Simulation summary

SrRuTeO₆ [P312, no. 149]; HSE06; electronic permittivity: 3.94; refractive index: 1.99; birefringence: 0.381; reflectance below the gap: 0.109; electronic polarisability: 15.1 Å³ per formula unit
YPSe₂S₂ [P1̄, no. 2], at T = 600 K; r2SCAN+rVV10; frequency below which heat is carried in 100 nm grains (50%): 36 cm-1; frequency below which heat is carried in 100 nm grains (90%): 109 cm-1
Ho(SeO3)F [P21/c], at 600 K; r2SCAN; lattice thermal conductivity within one 100 nm grain (a): 1.7 W/(m K); lattice thermal conductivity within one 100 nm grain (b): 1.4 W/(m K); lattice thermal conductivity within one 100 nm grain (c): 1.4 W/(m K)
Na₂Zn₂Si₂O₇ [Ama2, no. 40]; HSE06; electronic permittivity: 2.61; refractive index: 1.62; birefringence: 0.021; reflectance below the gap: 0.055; electronic polarisability: 13.3 Å³ per formula unit
wurtz-stannite AgCd₂GaSe₄ [Pmn2₁, no. 31], at T = 300 K; r2SCAN+rVV10; frequency below which heat is carried in 100 nm grains (50%): 30 cm-1; frequency below which heat is carried in 100 nm grains (90%): 87 cm-1
Cu₂ZnSiTe₂S₂ [C2, no. 5]; r2SCAN (remark: signs depend on the cell's orientation); electrons' part of the Pockels coefficient (r32): 1.63 pm/V; electrons' part of the Pockels coefficient (r63): 1.64 pm/V; electrons' part of the Pockels coefficient (r52): 1.65 pm/V; electrons' part of the Pockels coefficient (r43): 1.73 pm/V; electrons' part of the Pockels coefficient (r41): 1.81 pm/V; electrons' part of the Pockels coefficient (r22): 1.01 pm/V
HoIrSi3 [I4mm], holes; r2SCAN+SOC (remark: The undoped crystal's own electrons and holes change the coefficient by 10 μV/K or more up to 10²¹ per cm³ at 300 K, up to 10²¹ at 600 K and up to 10²¹ at 900 K, and the second set's often at heavier doping and lower temperature too. Those values hang on the overlap, and on giving electrons and holes the same relaxation time. In the DFT code and without spin-orbit coupling, HSE06 gives these bands no gap); Seebeck coefficient at 900 K (doping 1e+18 per cm³): 4 μV/K; Seebeck coefficient at 900 K (doping 1e+19 per cm³): 4 μV/K; Seebeck coefficient at 900 K (doping 1e+20 per cm³): 4 μV/K; Seebeck coefficient at 900 K (doping 1e+21 per cm³): 5 μV/K
Mg₆Ge₂Si [Immm, no. 71], electrons; HSE06+SOC; highest power factor over relaxation time (with a coefficient of at least 100 microvolt per K, 300 K): 6.9 ×10¹⁰ W/(m K² s); highest power factor over relaxation time (with a coefficient of at least 100 microvolt per K, 600 K): 27 ×10¹⁰ W/(m K² s); highest power factor over relaxation time (with a coefficient of at least 100 microvolt per K, 900 K): 69 ×10¹⁰ W/(m K² s)
MgZr₃N₄ [I4/mmm, no. 139]; r2SCAN; vibrational free energy (50 K): 66 meV/atom; vibrational free energy (100 K): 65 meV/atom; vibrational free energy (200 K): 58 meV/atom; vibrational free energy (298 K): 44 meV/atom; vibrational free energy (600 K): -35 meV/atom; vibrational free energy (1000 K): -197 meV/atom
BaAg₂SnSe₃S [P1, no. 1]; r2SCAN+rVV10; calculated least direct gap with spin-orbit coupling: 0.76 eV
CaBiO3 [P21/c], holes; HSE06+SOC; Seebeck coefficient at 600 K (doping 1e+18 per cm³): 688 μV/K; Seebeck coefficient at 600 K (doping 1e+19 per cm³): 490 μV/K; Seebeck coefficient at 600 K (doping 1e+20 per cm³): 292 μV/K; Seebeck coefficient at 600 K (doping 1e+21 per cm³): 106 μV/K
CaHf(SO₄)₃ [R3c, no. 161]; r2SCAN; rms displacement at 298 K (Ca, c): 0.105 Å; rms displacement at 298 K (Ca, perpendicular to c): 0.102 Å; rms displacement at 298 K (Hf, c): 0.074 Å; rms displacement at 298 K (Hf, perpendicular to c): 0.077 Å; rms displacement at 298 K (S, c): 0.098 Å; rms displacement at 298 K (S, perpendicular to c): 0.100 Å
aluminum thiophosphate [P222, no. 16]; r2SCAN and r2SCAN+rVV10; highest polar longitudinal frequency: 604 cm-1
Mn₃WO₆ [R3̄, no. 148]; r2SCAN+U; mean on site force constant (Mn): 134 N/m; mean on site force constant (W): 553 N/m; mean on site force constant (O): 196 N/m
SrAg₂O₄ [I4₁/a, no. 88]; r2SCAN; nearest neighbours (Ag–O): 2.00 Å; nearest neighbours (Sr–O): 2.59 Å
CaPdPb [P6̄2m, no. 189]; r2SCAN; plasma energy (a): 3.4 eV; plasma energy (c): 4.3 eV